{"compound": "ZnO", "system": "missing Zn atom adjacent to Cu substituting for Zn, charge -2, spin 1/2, about Cs symmetry, nucleus: Zn with 4 O at 1.94 to 1.97 Å, 3.29 Å from the atom with the most spin", "method": "DD-PBE0 on HSE06 geometries", "remark": "the isotropic part lacks core polarization", "a_iso(⁶⁷Zn) [MHz]": -1.21, "b(⁶⁷Zn) (hyperfine convention A∥ = a + 2b) [MHz]": 0.19}
{"compound": "monoclinic InGaZnO₄", "space_group": "P2/m", "system": "Zn-on-Ga antisite adjacent to Si substituting for Ga, Ga and Zn ordered in rows, charge +1, spin 1/2, about C1 symmetry, nucleus: Zn with 4 O at 1.94 to 1.99 Å, 2.5 Å from the atom with the most spin", "method": "DD-PBE0 on HSE06 geometries", "remark": "the isotropic part lacks core polarization", "a_iso(⁶⁷Zn) [MHz]": -20.0, "b(⁶⁷Zn) (hyperfine convention A∥ = a + 2b) [MHz]": 2.38}
{"compound": "Si", "system": "interstitial C atom adjacent to Zn at a substitutional site, charge -1, spin 1/2, about C2v symmetry, nucleus: Zn with 1 C at 1.94 Å and 2 Si at 2.29 Å, part of the defect, 1.94 Å from the atom with the most spin", "method": "HSE", "remark": "a lower, rearranged state exists; the isotropic part lacks core polarization", "a_iso(⁶⁷Zn) [MHz]": -21.7, "b(⁶⁷Zn) (hyperfine convention A∥ = a + 2b) [MHz]": -2.19}